{"formula": "BaSr2As2", "sg": "P-3m1, no. 164", "xc": "hybrid DFT (HSE06)", "remark": "doubtful: two programs disagree under PBEsol", "calculated band-gap energy [eV]": 2.09}
{"formula": "LuScCS", "sg": "R3m, no. 160", "xc": "HSE12s", "remark": "doubtful", "calculated band-gap energy [eV]": 0.34}
{"formula": "ZnIn2GeO6", "sg": "P-3m1", "xc": "r2SCAN+D3(BJ)", "calculated band-gap energy [eV]": 0.00}
{"formula": "Mg5ZnO6", "sg": "P-4m2", "case": "at 6 GPa", "xc": "DFT (r2SCAN)", "calculated band-gap energy [eV]": 2.87}